We ran PBE on Sc4InAlN6 (C2/m) (-1% uniaxial strain along [001]) and found that its maximum first-shell bond length around scandium is 2.305 angstrom and its strain averaged over the two transverse directions is 0.219 %.
We ran PBEsol on orthorhombic InSc5N6 (Cmmm) (ε_biax = -2% in the (001) plane) and found that its maximum first-shell bond length around scandium is 2.278 angstrom and its ε⊥ (normal to the (001) plane) is 1.278 %.
We ran PBEsol on orthorhombic HfSc2SrO6 (Imm2) and found that its maximum first-shell bond length around scandium is 2.286 angstrom.
We ran PBEsol on orthorhombic ScBiO3 (Pnma) and found that its maximum first-shell bond length around scandium is 2.121 angstrom.